the strontium iron fluoride SrFe2F8 (space group I422, No. 97) was studied in PBE+U, where its magnetic moment equals 0.00 μB/atom.
Within DFT (LDA), the vanadium tungsten molybdenum sulfide VWMo2S8 (space group P-6m2, No. 187) is found to have a magnetic moment of 0.00 μB/atom.